PdAuGa4 (space group I41/amd)
functional: r2SCAN
calculated band gap: 0.00 eV

BeInPO4 (space group Pna21)
functional: HSE06
calculated band gap: 3.21 eV

RbPO3 (space group Cmcm)
functional: HSE06
calculated band gap: 6.36 eV

Ba2CuZn3 (space group Fmmm)
functional: r2SCAN
calculated band gap: 0.00 eV